Simulation summary

zinc-blende ZnSe (F-43m), vacancy of Se next to a vacancy of Se, in its lowest form at each charge; r2SCAN (remark: the pair may not be bound; not checked against measurements); transition level above valence band (+4/+2) 0.11 eV; pressure coefficient of the transition level's height above the valence band (+4/+2) -155 meV/GPa; pressure coefficient of the transition level's depth below the conduction band (+4/+2) 221 meV/GPa
amorphous InGaZnO_x (In/Ga/Zn molar ratio 1/3/6), O atom (bonded to 2 Ga and 1 Zn; 3.13 Å from the defect) at an O vacancy holding one H (charge -1; as H on metal; the missing O was bonded to 1 Ga and 3 Zn; nearest metals Zn at 1.7 Å, Ga at 1.8 Å, Zn at 2.1 Å, Zn at 2.1 Å and Ga at 3.4 Å); LAK on r2SCAN geometries (remark: such values missed their lab check; a learned potential made the glass; it may ionize in a larger cell; metals trap two of the electrons, and in HSE06 such forms are almost never as stable as charge +1); quadrupole coupling C_Q of ¹⁷O 4.73 MHz
tetragonal P42/nmc ZrO<sub>2</sub> with Eu substituting 6.25% of the cation sites and charge-compensating vacancies on 1.56% of the O sites, fully relaxed, single Zr<sub>30</sub>Eu<sub>2</sub>O<sub>63</sub> SQS; PBEsol (remark: not checked against measurements); shortest edge of the pseudocubic cell 5.090 Å; middle edge of the pseudocubic cell 5.101 Å; longest edge of the pseudocubic cell 5.165 Å
aluminum nitride AlN (#186), (10-11)-oriented surface, wurtzite structure, 18.9 Å slab, relaxed in the 1×1 cell, cut between atomic planes 0.39 Å apart, with Al outermost on both sides, on one of the slab's two faces, for the outermost Al atom; r2SCAN (remark: may depend on the slab's thickness); outward displacement from the bulk site (the lower of its 2 distinct values) -0.34 Å; outward displacement from the bulk site (the higher of its 2 distinct values) -0.28 Å; lateral displacement from the bulk site (the lower of its 2 distinct values) 0.05 Å; lateral displacement from the bulk site (the higher of its 2 distinct values) 1.01 Å; Bader charge (the lower of its 2 distinct values) 1.92 e; Bader charge (the higher of its 2 distinct values) 2.33 e
amorphous InGaZnO_x (In/Ga/Zn molar ratio 3/2/1), O atom (bonded to 4 In at 2.18 to 2.23 Å), undefected host, quenched structure no. 8; r2SCAN (remark: such values missed their lab check; a learned potential made the glass); quadrupole coupling C_Q of ¹⁷O -1.92 MHz; field-gradient asymmetry η 0.62
tantalum-doped cubic SrTiO<sub>3</sub> (space group Pm-3m), 3.7% Ti-site substitution, 6.2×10²⁰ cm⁻³, neutral dopants arranged periodically, fixed undoped r2SCAN cell, without spin-orbit interaction; TASK on r2SCAN geometries (remark: the same calculation in HSE06 missed its lab check; forms that distort the whole host were lower); Fermi level above the valence band edge 2.899 eV; optical effective mass of the electrons 0.739 m_e; unscreened plasma energy 1.08 eV
SiO<sub>2</sub>(101) (α-cristobalite, single SiOH: 4.9 nm⁻²), N atom (in Cl3H2NW; bonded to 2 H and W) of the adsorbed product of the step O-WCl4* + NH3 → O-WCl3(NH2)* + HCl (earlier: WCl5 binds at O-H and loses Cl as HCl), adsorbed at an areal density of 0.61/nm²; PBEsol ΔSCF on r2SCAN+rVV10 geometries (remark: not checked against measurements; the product may have lower forms); core-level N 1s binding-energy shift (relative to N bonded to 3 H in gaseous NH3) -1.17 eV
rocksalt-structured GaN with 4.17% of its cation sites taken by Mg and 4.17% by Ge, fully relaxed, single Ga<sub>44</sub>Mg<sub>2</sub>Ge<sub>2</sub>N<sub>48</sub> SQS; PBEsol (remark: the same calculation in r2SCAN+rVV10 missed its lab check); energy relative to the wurtzite phase 800.7 meV per formula unit
α-AlF<sub>3</sub>(11-20) surface, reaction Al(NH3)* + NH3(g) → Al(NH3)2* at a top Al atom (originally bonded to 5 F), A = 1.39 nm² per surface cell; r2SCAN+rVV10 (remark: not checked against measurements; a state may be metastable); reaction energy of the ligand's uptake -1.45 eV
the reaction RuO3(OH)* + H* → RuO3* + H2O* on Al/Ru-terminated RuAl(110); optB88-vdW//rev-vdW-DF2 (remark: this method puts whole depositions too far uphill); reaction energy (each species adsorbed separately) 0.82 eV
InGaZnO<sub>4</sub> in the amorphous state, In atom (neighbours O at 2.06, 2.14, 2.16, 2.20 and 2.20 Å; H at 2.17 Å; nearest metal Ga at 2.97 Å; 2.17 Å from the defect) at an O vacancy holding one H (charge 0; as H on metal; the missing O was bonded to 3 In and 1 Zn; nearest metals Zn at 1.8 Å, In at 1.9 Å, In at 2.3 Å, In at 2.3 Å and Ga at 3.5 Å); HSE06 on r2SCAN geometries (remark: not checked against measurements; a learned potential made the glass; it may ionize in a larger cell; this method's Ga and In couplings were 30 to 70% too small in two measured radicals; the isotropic part lacks core polarization; this form is never the stable one in HSE06); isotropic ¹¹⁵In hyperfine coupling 264 MHz; principal ¹¹⁵In hyperfine value (smallest in size) 255 MHz; principal ¹¹⁵In hyperfine value (middle in size) 256 MHz; principal ¹¹⁵In hyperfine value (largest in size) 280 MHz
a-Al<sub>2</sub>O<sub>3</sub> functionalized with OH at 7.2 groups/nm², surface Al atom (bonded to 4 O, and to N of the adsorbate; 1.7 Å below the adsorbate-free surface's top heavy atom) beside intact adsorbed ZrCp(NMe2)3, adsorbed at an areal density of 0.45/nm²; r2SCAN+rVV10 (remark: one small patch, and a learned potential made the glass; the surface is metastable, as it has a lower form; at best metastable, as a reacted form is lower; a bond of the surface opens); shortest bond length Al-O 1.83 Å; longest bond length Al-O 1.99 Å; bond length Al-N (to the adsorbate) 1.98 Å
WO3 (P21/c), Ce on W's site; r2SCAN; Bader charge of the Ce atom (defect charge +2) 2.49 e; Bader charge of the Ce atom (defect charge 0) 2.50 e; Bader charge of the Ce atom (defect charge -2) 2.49 e
polar orthorhombic (Pca21) ZrO<sub>2</sub> with Al on 12.5% of the cation sites and compensating vacancies on 3.12% of the O sites, Zr<sub>28</sub>Al<sub>4</sub>O<sub>62</sub> SQS (one configuration), (111) film strained biaxially by +2%, collective polarization reversal, anions crossing the cation planes, Pbcm-mediated; HSE06 on r2SCAN+rVV10 geometries (remark: not checked against measurements; the polar phase is strongly distorted); switching barrier 170.1 meV per formula unit
Si2N2O (Cmc21), sinoite structure, axes c < b < a, in tension along [100], other stresses relaxed; r2SCAN; volume change (at 1% tensile strain) 0.5 %; volume change (at 2.5% tensile strain) 1.4 %; volume change (at 5% tensile strain) 2.6 %; volume change (at 7.5% tensile strain) 3.7 %; volume change (at 10% tensile strain) 4.7 %; volume change (at 12.5% tensile strain) 5.8 %
dangling-bond center As2O≡In• near the interface between Al<sub>2</sub>O<sub>3</sub> and an In-terminated InAs(001) substrate, 0.7 Å into the InAs from interface 2, the lower cation-terminated (001) face of InAs against Al2O3, total charge 0, reaction: In• + H2O → In-OH + H; HSE06 (remark: one path at one site in one model; the released atom ends up bonded, not free; an end point may not be fully relaxed; the products have a lower arrangement; not checked against measurements); energy of the final state relative to the neutral dangling bond alone and H2O in the gas 1.94 eV
(111) surface of germanium with one F atop every top-layer Ge atom, etch step (*Ge)2GeF2 + Br(g) → (*Ge)GeBrF2 + *Ge• (Br• breaking the Ge-Ge back bond; once the site has reacted with 1 F2), A = 1.25 nm² per surface cell; r2SCAN+rVV10 (remark: not checked against measurements; an adsorbed atom starts beneath the surface; its electronic state is in doubt; without the halogen atom's spin-orbit coupling); reaction energy (from the separated reactants to the product) -1.59 eV
P63mc phase of ZnO incorporating 1.2×10²¹ P atoms per cm³ in place of 2.78% of its Zn atoms, periodic charge-neutral dopants, lattice of the undoped crystal from r2SCAN, site point group m, no spin-orbit coupling; HSE06 on r2SCAN geometries (remark: not checked against measurements; another form is close in energy, and other methods may prefer it); shift on doping of the lowest level into which the conduction band edge splits -1.949 eV; spectral weight of the lowest level into which the conduction band edge splits 12 %; shift on doping of the second-lowest level into which the conduction band edge splits 0.109 eV; spectral weight of the second-lowest level into which the conduction band edge splits 82 %
fluorite CaF<sub>2</sub>, substitutional oxygen impurity at the fluorine site complexed with a native fluorine interstitial, defect charge -1, point group C3v; RPBE at r2SCAN's lattice; bond length O-F (at the defect) 2.148 Å
intermetallic Ru<sub>2</sub>Al<sub>3</sub> (#139), vanadium diffusion by exchange with a vacancy, substituting for Al, as a complex with a vacant Al site; r2SCAN (remark: not checked against measurements; activation energies built on it missed their lab check); migration barrier (within the (001) plane) 1.18 eV; upper bound on the migration barrier (in all three dimensions) 3.75 eV; top of the highest hop in which the guest moves (above the lowest guest-vacancy pair) 1.18 eV
transition state for the gas-phase ligand-exchange reaction SnCl<sub>2</sub> + SiH<sub>2</sub>Cl<sub>2</sub> → SnHCl + SiHCl<sub>3</sub>, singlet-state reaction; ωB97X-D3(BJ); Si-Cl distance (forming bond) 2.30 Å; Si-Cl Mayer bond order (forming bond) 0.69
amorphous In-Ga-O with In:Ga = 2:1, Ga atom (bonded to 4 O; 3.32 Å from the defect) at an O vacancy holding one H (charge +1; as H on metal; the missing O was bonded to 2 In and 2 Ga; nearest metals In at 1.9 Å, Ga at 2.0 Å, In at 2.1 Å, Ga at 2.9 Å and Ga at 3.6 Å); LAK on r2SCAN geometries (remark: such values missed their lab check; a learned potential made the glass; includes a lasting rearrangement of the glass); quadrupole coupling C_Q of ⁷¹Ga 19.6 MHz
otherwise clean GaN(10-10) surface, reaction Cl* + H* → HCl(g) (recombinative desorption) at two top atoms that face each other across a trough (Ga-Cl and N-H), lateral cell area of 1.32 nm²; RPBE//r2SCAN+rVV10 (remark: not checked against measurements); reaction energy (to the separated products) 2.23 eV
bare Cu(111), band of the bend of CH bonded to two C and Cu (the 8th highest in wavenumber of 8 such; one mode per cell) at the reacting site after the step RuCp2 → Ru(C5H5)* + C5H5*, 0.9 nm² cell; r2SCAN+rVV10 (remark: not checked against measurements; the product may have lower forms); infrared intensity (per cell, field normal to the surface) 0.0 km/mol
hexagonal La<sub>2</sub>O<sub>3</sub>, substitutional fluorine impurity at the oxygen site complexed with a substitutional strontium impurity at the lanthanum site, charge 0, on the O site with 6 La at 2.73 Å, atom: O with 3 La at 2.33 to 2.42 Å and 1 Sr at 2.40 Å, 2.4 Å from the defect; HSE06 ΔSCF on r2SCAN geometries (remark: such values missed their lab check); core-level O 1s binding-energy shift (relative to the same site in the perfect crystal) -0.15 eV; core-level O 1s binding-energy shift (relative to the mean over O's sites in the perfect crystal) -0.01 eV
Zn on Hf's site near the interface of amorphous HfO2 on amorphous In3GaZn2O8, 1.7 Å into the amorphous HfO2 from interface 2, at a site bonded to 6 O, Fermi level at the VBM of amorphous In3GaZn2O8, against hcp Zn and hcp Hf; HISS (remark: one site in one model; not converged with the cell's size; a hybrid's energy for a metal is a doubtful reference; not checked against measurements); formation energy (charge +2) 5.72 eV; formation energy (charge -2) 13.84 eV
outward diffusion of P at the Al-terminated Al3Ti(110) surface, 1.4 P atoms/nm², from its most stable site up to 2.15 Å deep to that on the surface; r2SCAN+rVV10 on rescaled rev-vdW-DF2 geometries (remark: not checked against measurements; a host atom moved far off its site; metastable, as a structure with a displaced host atom lies over 1 eV lower; the saddle leads to a state with a displaced host atom; not the effective barrier, as the route passes a lower minimum that would trap the atom); energy of the saddle point relative to the starting site (without zero-point energy) 0.24 eV
amorphous InGaZnO_x (In/Ga/Zn molar ratio 4/1/1), In atom (with a share of the trapped electrons; neighbours O at 2.09, 2.18, 2.19 and 2.43 Å; nearest metal Zn at 2.64 Å; 1.78 Å from the defect) at an O vacancy with one H 3.6 Å away (charge -1; as H on metal; the missing O was bonded to 2 In, 1 Ga and 1 Zn; the metals nearest to the vacant site are Zn at 1.8 Å, In at 1.8 Å, Zn at 2.5 Å, In at 2.7 Å and In at 3.5 Å); LAK on r2SCAN geometries (remark: such values missed their lab check, which had only other elements; a learned potential made the glass; it may ionize in a larger cell; metals trap two of the electrons, and in HSE06 such forms are almost never as stable as charge +1); quadrupole coupling C_Q of ¹¹⁵In -268 MHz; field-gradient asymmetry η 0.69
Mo (#229), randomly distributed substitutional Ta on Mo sites, defect-to-lattice-site ratio 12.0:100; r2SCAN on PBEsol geometries; rough share of the projected density of states at the Fermi level (on Mo) 89 %; rough share of the projected density of states at the Fermi level (on Ta) 11 %
Ru (Fm-3m), under a constant hydrostatic tension of 2 GPa, in tension along [111], other stresses relaxed, stress and strain counted from the hydrostatic state; r2SCAN (remark: past the first instability in r2SCAN); transverse strain (perpendicular to the load and to [1-10], at 20% tensile strain) -2.6 %; transverse strain (perpendicular to the load and to [1-10], at 22.5% tensile strain) -2.9 %
tetragonal P42/nmc HfO<sub>2</sub> with Sc substituting 12.5% of the cation sites and charge-compensating vacancies on 3.12% of the O sites, film constrained in plane to the (001) net of the polar phase, biaxially strained by -2%, own lowest-energy orientation, alloy modeled by one Hf<sub>28</sub>Sc<sub>4</sub>O<sub>62</sub> SQS; r2SCAN (remark: the same calculation in r2SCAN+rVV10 missed its lab check); energy relative to the polar Pca21 film 5.0 meV per formula unit
8-formula-unit PbTiO<sub>3</sub> perovskite supercell with 6 Zr substituted for Ti, one SQS realization, cell and ions fully relaxed at 0 GPa, Cc, axes a<sub>pc</sub> ≤ b<sub>pc</sub> ≤ c<sub>pc</sub>; r2SCAN+rVV10 (remark: not checked against measurements; includes local shifts around the defects); mean polar displacement of Ti along a 0.135 Å; mean polar displacement of Ti along b 0.135 Å; mean polar displacement of Ti along c 0.249 Å